As substituting for Si at the metastable form of the coincidence interface of Si-terminated NiSi2(111) with N-terminated TiN(111), one solute per 0.88 nm² of interface, lattice-matched at 7:12 surface cells with a 10.9° twist, mismatch strain of -2.8% and -2.8% taken up by TiN by PBEsol (remark: not checked against measurements; an idealized interface, with no sites tried inside the TiN; the clean interface may be only metastable) => min E_seg vs. substitutional solute in bulk NiSi2 (E_seg < 0: segregation favored) -0.40 eV